We ran r2SCAN on an In atom (bonded to 6 O; 3.71 Å from the defect) at interstitial H (charge -1; as H on metal; nearest metals In at 1.8 Å, In at 2.1 Å, In at 2.4 Å, Zn at 3.0 Å and Zn at 3.1 Å) in amorphous indium-zinc oxide (2:1 In:Zn) (remark: such values missed their lab check, which had only other elements; a learned potential made the glass; usually not the lowest form at this charge) and found that its ¹¹⁵In nuclear quadrupole coupling constant (C_Q) is 277 MHz and its quadrupole asymmetry parameter η is 0.60. We ran HSE06 on r2SCAN geometries on an In atom (bonded to 5 O; 3.69 Å from the defect) at an O vacancy with one H 4.0 Å away (charge -1; as H on metal; the missing O was bonded to 2 In and 2 Zn; the metals nearest to the vacant site are Ga at 1.6 Å, In at 1.6 Å, Zn at 2.1 Å, Ga at 3.2 Å and Zn at 3.4 Å) in a-InGaZnO (In:Ga:Zn = 3:1:1) (remark: such values missed their lab check, which had only other elements; a learned potential made the glass; it may ionize in a larger cell; metals trap two of the electrons, and in HSE06 such forms are almost never as stable as charge +1) and found that its ¹¹⁵In nuclear quadrupole coupling constant (C_Q) is -244 MHz.